When H2O adsorbed on a full inhibitor layer of butyl(dimethylamino)dimethylsilane (bound by SiMe2(nBu)(NMe2) → SiC8H20N* + ½ H2; 1.3 per nm²) on Cu (111), bare (supercell area 1.48 nm², p_gas = 10 Pa) is calculated with transition-state theory on rev-vdW-DF2//r2SCAN+rVV10 (remark: r2SCAN+rVV10 missed its lab check on layers' densities and losses), the log10 of the fractional coverage of physisorbed or chemisorbed intact molecules in equilibrium with the gas at 250 °C, not counting reactions is -6.4.
We ran r2SCAN+rVV10 on the reaction Ta(NtBu)(NMe2)3 → Ta(NtBu)(NMe2)2* + NMe2* (Ta(NtBu)(NMe2)3 = (tert-butylimido)tris(dimethylamido)tantalum) at a full inhibitor layer of aniline (bound by aniline → C6H6N* + ½ H2; 2.7 per nm²), less one molecule per cell, on W (110), bare (cell footprint 1.48 nm²) (remark: not checked against measurements) and found that its saddle-point energy relative to the isolated reactants is -0.26 eV, its ΔETS, inhibited minus uninhibited surface, each at its best site is 4.07 eV and its reaction energy to the adsorbed products, relative to the separated reactants is -1.07 eV.
We ran transition-state theory on r2SCAN+rVV10 on the reaction N-H* + MoO2Cl2 → N-MoO2Cl* + HCl on amine-functionalized monoclinic HfO2(001) bearing 3.8 bridging NH2 and 3.8 bridging OH groups per square nanometer (supercell area 1.06 nm², p_gas = 10 Pa) (remark: this method missed its lab check on sticking probabilities; a higher saddle may lie on the way; the slab has a lower form) and found that its Arrhenius activation energy of the reaction from the adsorbed state at 250 °C is 0.95 eV, its log₁₀ of the Arrhenius prefactor for the surface reaction starting from the adsorbed state, in s⁻¹, at 250 °C is 12.5, its log10 of the forward rate constant from the adsorbed state (s⁻¹) at 250 °C is 3.4, its lg(k_rev/s⁻¹), T = 250 °C is 8.9 and its log10 of the reactive sticking coefficient at 250 °C is 0.0.
We ran transition-state theory on r2SCAN+rVV10 on MoO2Cl2 adsorbed on a full inhibitor layer of aniline (bound by aniline → C6H6N* + ½ H2; 3.3 per nm²), less one molecule per cell, on Ru (10-10), bare (supercell area 0.92 nm², p_gas = 10 Pa) (remark: not checked against measurements; r2SCAN+rVV10's magnetism here may be an artefact; with estimated vibrations) and found that its log10 of the fractional coverage of physisorbed or chemisorbed intact molecules in equilibrium with the gas at 400 °C, not counting reactions is 0.0.
We ran transition-state theory on rev-vdW-DF2//r2SCAN+rVV10 on tricarbonyl(trimethylenemethane)ruthenium adsorbed on a full inhibitor layer of butanethiol (bound by BuSH → C4H9S* + H*; 0.7 per nm²) on dried a-SiO2 with strained, exposed Si sites and 1.4 free OH/nm² (supercell area 1.45 nm², p_gas = 10 Pa) (remark: not checked against measurements; one patch of a glass that a learned potential made; the slab has a lower form; with estimated vibrations) and found that its log10 of the fractional coverage of physisorbed or chemisorbed intact molecules in equilibrium with the gas at 250 °C, not counting reactions is -9.0.
We ran transition-state theory on rev-vdW-DF2//r2SCAN+rVV10 on dichlorobis(cyclopentadienyl)hafnium adsorbed on disordered RuO2 adlayer on Ru(0001) with surface OH coverage of 3.8 per nm² (model of native RuOx on Ru) (supercell area 1.57 nm², p_gas = 10 Pa) (remark: not checked against measurements; includes a rearrangement of the surface; its electronic state is in doubt; one patch of a glass that a learned potential made) and found that its log10 of the fractional coverage of physisorbed or chemisorbed intact molecules in equilibrium with the gas at 250 °C, not counting reactions is -3.4.
When the reaction MoCl5 → MoCl4* + Cl* at a full inhibitor layer of aniline (bound by aniline + OH* → C6H6N* + H2O; 3.3 per nm²) on hydroxylated hexagonal La2O3(0001), with 10.0 OH per nm² (1.20 nm² cell) is calculated with optB88-vdW//r2SCAN+rVV10 (remark: not checked against measurements; a surface atom is drawn up, over an unknown barrier; other bonds change too; the inhibitors move aside, over an unknown barrier; the slab has a lower form; the surface has many forms, and lower ones may exist), the reaction energy to the adsorbed products, relative to the separated reactants is -0.84 eV.
When the reaction Mo(CO)3(cht·H)* + H2 → MoH(CO)3(cht·H)* + H* (with that H on an atom that held the fragment) on amorphous WO3 with 4.1 OH per nm² (a model of tungsten's native oxide), carrying the product of O-H* + Mo(cht)(CO)3 → O-Mo(CO)3(cht·H)* (cell footprint 1.46 nm²) is calculated with r2SCAN+rVV10 (remark: a product has no bond to the surface, and might desorb; one patch of a glass that a learned potential made; other bonds change too; the precursor's own reaction is doubtful), the final-state (FS) bond length of the new H–O bond is 0.98 Å and the final-state (FS) bond length of the new Mo–H bond is 1.75 Å.